* Ni₂DySi₂(1 0 0) surface (space group I4/mmm), t_film = 5.9 Å: PBEsol work function 4.14 eV
* Os₂SrO₆(101̄1) surface (space group P3̄1m), t_film = 10.2 Å: LDA work function 4.81 eV
* AlGaPd(1 0 0) surface (space group I4mm), t_film = 5.0 Å: HISS work function 4.69 eV
* MgYPt2, (110) film, about 7 Å thick: rev-vdW-DF2 work function 4.05 eV
* SrPdZnSn2, (100) film, about 9 Å thick (on the ordered crystal's own axes), with Pt for the outermost Pd: PBEsol work function 3.90 eV
* MgLaCuZn (space group F-43m), (110) surface, 12.2 Å film: vdW-DF work function 2.34 eV
* Ag₃AuBa₃, (100) surface slab, roughly 11 angstroms thick, using the ordered phase's crystallographic axes, outermost silver atoms replaced by cadmium: HSE06 (remark: doubtful: this k-mesh is coarse for a metal) work function 2.50 eV
* AgC₂S₂O₆F₆ (space group P1̄), 2D sheet, 1-layer slab: r²SCAN+D3(BJ) work function 7.07 eV
* SrBaF₂(112̄0) surface (space group R3̄m), t_film = 8.8 Å: r²SCAN-L work function 2.23 eV
* ZnCaGe(112̄0) surface (space group P6̄m2), t_film = 6.3 Å: r2SCAN work function 4.13 eV
* NiPdCo₄(112̄0) surface (space group P6̄m2), t_film = 5.1 Å: WC work function 4.21 eV
* YPt3As (space group I4mm), (100) surface, 6.0 Å film: r2SCAN work function 4.39 eV
* HfV2WN2 (space group P4mm), (110) surface, 4.3 Å film: PBEsol work function 3.92 eV
* Ta₃Ge₂(1 0 0) surface (space group P4/mbm), t_film = 13.6 Å: HSE03 work function 4.37 eV
* SnAlS₂(1 0 0) surface (space group I4/mcm), t_film = 15.6 Å: LDA work function 4.17 eV
* Ru₂HfSi₂(1 0 0) surface (space group I4/mmm), t_film = 8.1 Å: r2SCAN work function 4.79 eV